Computed values

- In3SbO7 [P-1]: r2SCAN crystallographic density D_x 7.14 g/cm^3, cohesive energy (E_coh) 4.43 eV/atom
- Mn3WO6 [R-3]: r2SCAN crystallographic density D_x 6.31 g/cm^3, decomposition energy ΔE_d (compound minus competing phases) 29 meV per atom, cohesive energy (E_coh) 5.59 eV/atom
- Ca3Sn2O7 [Cmc21]: r2SCAN+rVV10 crystallographic density D_x 5.03 g/cm^3, decomposition energy ΔE_d (compound minus competing phases) 27 meV per atom, cohesive energy (E_coh) 5.48 eV/atom
- orthorhombic IrS₃Y [Cmcm, no. 63]: r2SCAN crystallographic density D_x 6.95 g/cm^3, decomposition energy ΔE_d (compound minus competing phases) 54 meV per atom, cohesive energy (E_coh) 5.41 eV/atom
- rhombohedral Ba₂PdZn [R3m, no. 160]: r2SCAN+rVV10 crystallographic density D_x 5.00 g/cm^3, cohesive energy (E_coh) 3.07 eV/atom
- tetragonal GaIO₆Zn [P4₂nm, no. 102]: r2SCAN+rVV10 crystallographic density D_x 6.27 g/cm^3, decomposition energy ΔE_d (compound minus competing phases) -4 meV per atom, cohesive energy (E_coh) 3.74 eV/atom
- orthorhombic La₄O₄S₂Se [Amm2, no. 38]: r2SCAN+rVV10 crystallographic density D_x 5.68 g/cm^3, decomposition energy ΔE_d (compound minus competing phases) 4 meV per atom, cohesive energy (E_coh) 6.56 eV/atom
- orthorhombic B₅O₁₀TlZn [Ibam, no. 72]: r2SCAN crystallographic density D_x 4.69 g/cm^3, decomposition energy ΔE_d (compound minus competing phases) 44 meV per atom, cohesive energy (E_coh) 5.88 eV/atom
- rhombohedral MoW₇ [R-3m, no. 166]: r2SCAN crystallographic density D_x 18.08 g/cm^3, decomposition energy ΔE_d (compound minus competing phases) -1 meV per atom, cohesive energy (E_coh) 7.68 eV/atom, N(E_F) 0.37 per eV per atom
- BaLaSb [P4/nmm]: r2SCAN+rVV10 crystallographic density D_x 5.75 g/cm^3, cohesive energy (E_coh) 4.14 eV/atom, N(E_F) 0.667 per eV per atom
- monoclinic F₄K₂Sn [Cc, no. 9]: r2SCAN crystallographic density D_x 3.54 g/cm^3, decomposition energy ΔE_d (compound minus competing phases) 24 meV per atom, cohesive energy (E_coh) 3.96 eV/atom
- monoclinic AsCo₄P₃ [P2₁/m, no. 11]: r2SCAN crystallographic density D_x 7.10 g/cm^3, decomposition energy ΔE_d (compound minus competing phases) 40 meV per atom, cohesive energy (E_coh) 4.41 eV/atom, N(E_F) 0.32 per eV per atom
- monoclinic Ni₅PdTaTe₂ [C2/m, no. 12]: r2SCAN crystallographic density D_x 9.82 g/cm^3, decomposition energy ΔE_d (compound minus competing phases) 25 meV per atom, cohesive energy (E_coh) 4.69 eV/atom, N(E_F) 0.45 per eV per atom
- monoclinic HfSe₃ [P2₁/m, no. 11]: rev-vdW-DF2 crystallographic density D_x 7.36 g/cm^3, decomposition energy ΔE_d (compound minus competing phases) -23 meV per atom, N(E_F) 0.09 per eV per atom
- La6Rh5 [P-31m]: LDA crystallographic density D_x 8.09 g/cm^3, decomposition energy ΔE_d (compound minus competing phases) 11 meV per atom, N(E_F) 0.43 per eV per atom
- rhombohedral AlOsRu₆Zr₆ [R-3, no. 148]: r2SCAN crystallographic density D_x 9.67 g/cm^3, decomposition energy ΔE_d (compound minus competing phases) 5 meV per atom, cohesive energy (E_coh) 6.70 eV/atom, N(E_F) 0.21 per eV per atom
- tetragonal INi₆Si₆Sm₄ [P-4m2, no. 115]: r2SCAN crystallographic density D_x 6.72 g/cm^3, decomposition energy ΔE_d (compound minus competing phases) 19 meV per atom, N(E_F) 0.47 per eV per atom
- Sc14Sn4B18N3 [P-3m1]: PBEsol crystallographic density D_x 4.75 g/cm^3, decomposition energy ΔE_d (compound minus competing phases) 28 meV per atom, N(E_F) 0.30 per eV per atom
- hexagonal Fe₃Mn₃Pd₂Zr₄ [P-6m2, no. 187]: r2SCAN crystallographic density D_x 7.68 g/cm^3, decomposition energy ΔE_d (compound minus competing phases) 71 meV per atom, cohesive energy (E_coh) 4.82 eV/atom, N(E_F) 0.71 per eV per atom
- ATO-type AlO₄P: r2SCAN crystallographic density D_x 1.91 g/cm^3, decomposition energy ΔE_d (compound minus competing phases) 16 meV per atom, cohesive energy (E_coh) 5.90 eV/atom [observed: AlO4P (trigonal, P3121): density 2.566 g/cm³ (293 K)]
- Cs2Sb2TeSe3 [P-1]: r2SCAN+rVV10 crystallographic density D_x 4.90 g/cm^3, decomposition energy ΔE_d (compound minus competing phases) 9 meV per atom, cohesive energy (E_coh) 3.01 eV/atom
- GdSn2V8SbO28 [P-1]: r2SCAN crystallographic density D_x 3.27 g/cm^3, decomposition energy ΔE_d (compound minus competing phases) 13 meV per atom, cohesive energy (E_coh) 5.65 eV/atom
- tetragonal BaNi2As2 [I4/mmm]: r2SCAN crystallographic density D_x 6.68 g/cm^3, cohesive energy (E_coh) 4.16 eV/atom, N(E_F) 0.696 per eV per atom
- orthorhombic Nb₂O₅ [Pba2, no. 32]: r2SCAN crystallographic density D_x 5.10 g/cm^3, decomposition energy ΔE_d (compound minus competing phases) 37 meV per atom, cohesive energy (E_coh) 6.70 eV/atom [observed: Nb2O5 (phase not stated): density 4.6 g/cm³ (given as specific gravity), cohesive energy 6.85 eV per atom (atomization enthalpy at 298 K, from measured heats, thermochemical cycle)]
- tetragonal La₃Si₂ [P4/mbm, no. 127]: r2SCAN crystallographic density D_x 5.55 g/cm^3, decomposition energy ΔE_d (compound minus competing phases) 12 meV per atom, cohesive energy (E_coh) 4.93 eV/atom, N(E_F) 0.80 per eV per atom [observed: density 5.633 g/cm³ (X-ray)]
- SrAgAs [F-43m]: PBEsol crystallographic density D_x 5.97 g/cm^3, decomposition energy ΔE_d (compound minus competing phases) 255 meV per atom, N(E_F) 0.00 per eV per atom
- rhombohedral As₅Lu₃O₁₂ [R3, no. 146]: r2SCAN crystallographic density D_x 6.38 g/cm^3, decomposition energy ΔE_d (compound minus competing phases) 24 meV per atom, cohesive energy (E_coh) 5.37 eV/atom
- triclinic CsLiSn₂ [P1, no. 1]: r2SCAN+rVV10 crystallographic density D_x 4.51 g/cm^3, decomposition energy ΔE_d (compound minus competing phases) 50 meV per atom, cohesive energy (E_coh) 2.69 eV/atom
- CsIr4Ga2Al2 [P4/nmm]: r2SCAN+rVV10 crystallographic density D_x 11.24 g/cm^3, cohesive energy (E_coh) 5.55 eV/atom, N(E_F) 0.354 per eV per atom
- CdGa7Al7PbAs16 [C2]: HSE06 crystallographic density D_x 4.81 g/cm^3, decomposition energy ΔE_d (compound minus competing phases) 30 meV per atom
- orthorhombic GeIrMgRh₂Sn [Pnma, no. 62]: r2SCAN crystallographic density D_x 10.33 g/cm^3, cohesive energy (E_coh) 4.91 eV/atom, N(E_F) 0.406 per eV per atom
- tetragonal Ba₂NdO₁₂Ru₂SrTa₂ [P4₂/nnm, no. 134]: r2SCAN crystallographic density D_x 8.07 g/cm^3, N(E_F) 0.265 per eV per atom